r²SCAN+rVV10 run on TiO₂ crystallized in the anatase phase, (001) layer biaxially strained by +2%, I41/amd space group (remark: not checked against measurements) finished: strain-induced energy change ΔE from the zero-stress state = 26.6 meV per formula unit, ⟨σ∥⟩ (tension positive) = 6.3 GPa